We ran r2SCAN with spin–orbit coupling on Zr5CSb3 (P63/mcm) (r2SCAN structure) and found that its average Fermi velocity is 2.41 ×10⁵ m/s.
We ran DD-PBE0 on HSE06 geometries on a native Al interstitial in corundum (alumina) (charge -2, spin 1/2, about C3 symmetry, nucleus: O with 4 Al at 1.82 to 2.00 Å, 3.67 Å from the atom with the most spin, mean of 3 alike) (remark: the state is in doubt) and found that its ¹⁷O isotropic hyperfine coupling constant is -1.65 MHz, its anisotropic ¹⁷O hyperfine coupling constant b (A∥ = a + 2b) is -0.28 MHz, its ¹⁷O nuclear quadrupole coupling e²Qq/h is 2.22 MHz and its net unpaired spin inside the atomic Voronoi polyhedron is 0.002 electrons.
When one N2 molecule in porous OSG (SiCOH) with CH3/Si = 2/3 (Si₂₇C₁₈O₄₅H₅₄ cell) (at rest in the lowest-energy site of one cell, centered 2.96 Å from the nearest atom of the pristine glass, shortest contact N–H 2.82 Å) is calculated with r2SCAN+rVV10 (remark: the glass is a bond-switching model), the sum of the net Bader charges of the molecule's atoms is 0.00 e, the molecular bond length d is 1.112 Å, the maximum host-atom displacement is 0.17 Å and the distortion energy of the glass matrix is 0.00 eV.
When a T-phase (P42/nmc) Hf₀.₅Zr₀.₅O₂ (001) film with 6 layers of metal ions and vacuum on both sides (indexed on a 3.6 × 3.6 × 5.2 Å cell, Hf and Zr in alternate planes, with 1 × (3 O replaced by 2 N) on each face per 26 Å² cell) is calculated with LDA on r2SCAN+rVV10 geometries (remark: not checked against measurements), the bulk energy difference ΔE, parent phase minus monoclinic (P21/c) phase is 84.5 meV per cation.
When [MnF(H₂O)₅]2+ in water (spin quintet, in an octahedral ligand field) is calculated with ωB97M-V/SMD//B3LYP-D4 with no outer waters, the HOMO energy is -11.335 eV, the E(LUMO) (may correspond to a diffuse state) is -2.068 eV, the continuum solvation energy is -983.5 kJ/mol and the electric dipole moment μ (centre-of-mass origin) is 9.74 D.
When the reaction Ti(N(CH3)2)3(NH2)(Cp)* → Ti(N(CH3)2)3Cp(NH)* + H* on N/Ti-terminated TiN(100) is calculated with rev-vdW-DF2, the transition-state N–H bond length for the bond being broken is 1.45 Å, the transition-state imaginary-mode wavenumber with immobile slab atoms, sign dropped is 1211 cm-1, the net atomic Bader charges summed over the adsorbate in the transition state is -0.81 e and the ZPE difference between transition state and initial state is -0.16 eV.
When wurtzite AlN doped with In (16.7% of all cation sites), with the dopants restricted to alternating c-planes (stress: 0, cell: Al₄₀In₈N₄₈, polarization switching: homogeneous, path: via layered hexagonal) is calculated with LDA (remark: not checked against measurements), the ΔE_sw (switching barrier) is 303.5 meV per formula unit, the ΔE(reversed − initial), same dopant site occupancy is 0.1 meV per formula unit and the half the switched polarization along c is 133.1 μC/cm².
We ran HSE06 on a Ge atom (bonded to 1 H at 1.52 Å, 2 Si at 2.35 to 2.41 Å and 1 Ge at 2.42 Å; 1.4 Å into the Si0.75Ge0.25 from the interface) in a stack of SiO2 on relaxed Si0.75Ge0.25(001) (remark: one small model of the interface; the alloy is an ordered stand-in) and found that its germanium partial atomic charge (IAO scheme, ground state) is 0.01 e.
When a F interstitial defect in germanium (Ge) (net charge -1 e) is calculated with PBEsol (remark: the host's gap nearly or wholly closes in this functional), the force constant k of the F–Ge stretch (4 nearest Ge atoms) is -0.3 eV/Å² and the radial spring constant between fluorine and the 5th to 10th closest germanium atoms is 0.6 eV/Å².
When oxygen vacancy near the a-HfO₂/a-InGaZnO₄ interface (2.0 Å into the amorphous InGaZnO4 from interface 2, total charge 0, reaction: the O vacancy + H2 → 2 H on its cations) is calculated with r²SCAN (remark: one path at one site in one model; not checked against measurements), the forward reaction barrier is 0.78 eV, the reverse energy barrier is 1.09 eV and the reaction energy, ΔE is -0.31 eV.
When an In atom (bonded to 6 O; 3.94 Å from the defect) at an O vacancy (charge 0; the missing O was bonded to 3 In and 1 Zn; nearest metals In at 1.7 Å, Zn at 1.7 Å, In at 2.3 Å, In at 2.6 Å and Ga at 3.6 Å) in amorphous InGaZnO4 is calculated with r²SCAN (remark: such values missed their lab check, which had only other elements; a learned potential made the glass; the sign means little, as η is near 1), the ¹¹⁵In NMR quadrupolar coupling parameter C_Q is 315 MHz and the quadrupolar asymmetry is 0.95.
We ran PBEsol on rescaled r2SCAN geometries on a free-standing (100) nanofilm (thickness 0.66 nm) of tantalum phosphide (TaP) (I4₁md) (4-atomic-layer-thick film) and found that its N(E_F) is 0.464 states/(eV atom).
When CrB-type scandium monosilicide is calculated with RPBE (remark: not checked against measurements), the ballistic conductance per unit area across the (111) plane is 0.600 ×10¹⁵ S/m² and the ballistic conductance per area, mean over all planes is 0.495 ×10¹⁵ S/m².
When an O atom (neighbours Ga at 1.77 Å (which has 4 O), Ga at 1.85 Å (4 O); 2.72 Å from the defect) at an O vacancy holding one H (charge 0; as H on metal; the missing O was bonded to 3 Ga; nearest metals Ga at 1.7 Å, Ga at 2.2 Å, Ga at 2.3 Å, Zn at 3.2 Å and Ga at 3.5 Å) in amorphous Ga-Zn oxide (Ga:Zn = 5:1) is calculated with LAK on r2SCAN geometries (remark: not checked against measurements; a learned potential made the glass; this form is never the stable one in HSE06), the ¹⁷O isotropic hyperfine coupling constant is -23.7 MHz, the ¹⁷O hyperfine principal value (smallest in magnitude) is -15.9 MHz, the oxygen-17 principal hyperfine parameter A of intermediate magnitude is -16.2 MHz and the ¹⁷O HFC tensor principal value of greatest magnitude is -39.1 MHz.
We ran r2SCAN + transition-state theory with r2SCAN vibrations on lutetium monosilicide (LuSi) (Cmcm) (stoichiometric composition) (remark: this method missed its lab check on diffusion in compounds; a lower path may exist) and found that its Arrhenius activation energy of the a-axis net-transport diffusion coefficient (not the tracer one) of Si at 300 °C is 4.88 eV, its base-10 logarithm of the net-transport diffusion coefficient of silicon along [100], as distinct from its tracer value, in cm²/s at 100 °C is -65.6, its base-10 logarithm of the net-transport diffusion coefficient of silicon along [100], as distinct from its tracer value, in cm²/s at 300 °C is -42.6, its base-10 logarithm of the net-transport diffusion coefficient of silicon along [100], as distinct from its tracer value, in cm²/s at 400 °C is -36.2, its a-axis diffusion prefactor D_0 for net transport of silicon, not tracer is 2 cm²/s and its V_a of D_Si parallel to the a-axis (net-transport diffusivity, not tracer) is 0.32 atomic volumes.
We ran ωB97X-D3(BJ) on the gas-phase MoOCl₄·Si(NH₂)(OSiH₃)₃ reactant adduct prior to conversion into Mo(NHSi(OSiH₃)₃)(OH)Cl₄ (singlet; second reactant: a molecular model of an amino group on oxide; surface modeled: silicon oxynitride) and found that its relative entropy at 298 K and 1 bar (vs. separated reactants) is -206.5 J/(mol K) and its sum of Hirshfeld charges on the atoms of the first reactant is -0.13 e.
We ran scalar-relativistic r2SCAN on the K + Br system (two neutral atoms in free space) (lowest electronic state found, relative to the separated-atom limit) (remark: not checked against measurements) and found that its interaction potential at an internuclear distance of 0.5 Å is 1246.6 eV, its interaction potential at an internuclear distance of 0.6 Å is 703.3 eV, its interaction potential at an internuclear distance of 0.7 Å is 435.6 eV, its interaction potential at an internuclear distance of 0.8 Å is 285.3 eV, its interaction potential at an internuclear distance of 0.9 Å is 190.9 eV and its interaction potential at an internuclear distance of 1 Å is 128.0 eV.
When a C atom (in C6H18N3Ti; bonded to 3 H and N; one of 6 alike) of the adsorbed product of the step O-H* + Ti(NMe2)4 → O-Ti(NMe2)3* + HNMe2 on hydroxylated (001) face of anatase-phase TiO₂ bearing 4.7 terminal OH groups per square nanometer (surface coverage 0.78 nm⁻²) is calculated with PBEsol ΔSCF on r2SCAN+rVV10 geometries (remark: not checked against measurements; the real surface's full reconstruction is left out; the product may have lower forms), the C 1s binding energy minus that of C bonded to 3 H and N in gas-phase Ti(NMe2)4 is -0.25 eV.
When the aqueous etch step in which acetic acid breaks the Si-O bond of the SiO₂ model cluster Si(OH)₃-OSiH₃ (3 additional explicit water molecules, 1 M etchant, associative mechanism) is calculated with ωB97M-V/SMD//B3LYP-D4 (remark: this method missed its lab check), the ΔG_RC relative to isolated reactants (T = 25 °C) is 15.1 kJ/mol, the Gibbs free energy of the first transition state (Si-O bond formation) relative to the separated reactants at 25 °C is 79.2 kJ/mol, the free energy of the adduct intermediate relative to the isolated reactants at 25 °C is 74.1 kJ/mol and the relative Gibbs energy of the post-reaction complex (25 °C, separated reactants as zero) is 50.9 kJ/mol.
We ran HSE06 on C on O's site in monoclinic ZrO2 (P21/c) (charge +1, spin 1/2, on the O site with 3 Zr at a mean 2.09 Å, about C1 symmetry, nucleus: O with 1 C at 1.38 Å and 3 Zr at 2.13 to 2.80 Å, 1.38 Å from the atom with the most spin) (remark: this charge is never the stable one) and found that its p-projected spin magnetization within the atom's PAW sphere is 0.087 electrons.
When interstitial H near the interface of amorphous Al2O3 on amorphous InGaZn4O7 (1.5 Å into the amorphous Al2O3 from interface 2, bonded to 1 O at charge +1, bonded to 2 Al at charge -1) is calculated with r²SCAN (remark: one site in one model; shallow levels aren't counted; its depth differs with its charge), the lowest-formation-energy charge state across the whole amorphous InGaZn₄O₇ band gap is 1 e.
We ran transition-state theory on r2SCAN+rVV10 on the reaction O-[C4H12NSi]* + Hf(NEtMe)4 → O-Hf(NEtMe)3* + [C4H12NSi]NEtMe (Hf(NEtMe)4 = tetrakis(ethylmethylamido)hafnium) at a full inhibitor layer of bis(dimethylamino)dimethylsilane (bound by SiMe2(NMe2)2 + H* → SiC4H12N* + C2H7N; 1.7 per nm²), less one molecule per cell, on amorphous HfO2 with 6.7 OH per nm² (1.19 nm² cell, gas at 10 Pa) (remark: not checked against measurements; crowded by its periodic images; from a constrained structure, not a true saddle; one patch of a glass that a learned potential made; with estimated vibrations) and found that its log10(A / s⁻¹) for the reaction from the adsorbed state at 250 °C is 9.4 and its base-10 logarithm of the unimolecular rate constant from the adsorbed state in s⁻¹ at 250 °C is -3.0.
When gaseous Mo(NtBu)F2 (name: (tert-butylimido)difluoromolybdenum) is calculated with binary-encounter-Bethe (BEB) theory on Hartree-Fock orbitals with an ωB97M-V threshold (remark: not checked against measurements; Hartree-Fock's electronic state may differ from DFT's), the total electron ionization (EI) cross-section maximum is 17.3 Å² and the electron energy at the ionization cross section maximum is 88 eV.
We ran r²SCAN on layered hexagonal (held flat) GaN with Gd on 8.33% of the cation sites (clamped to the wurtzite phase's (0001) plane at +3% biaxial strain, one quasi-random Ga44Gd4N48 cell) (remark: not checked against measurements) and found that its a-axis lattice parameter is 3.340 Å and its unit-cell edge c is 4.857 Å.